Calculated properties

At the HSE06 hybrid DFT level, a neutral Si vacancy in YAuSi (space group P63mc) (24-atom cell, from the pure elements) (remark: doubtful: it includes the strain energy of another functional's geometry) shows an energy of formation of 2.07 eV.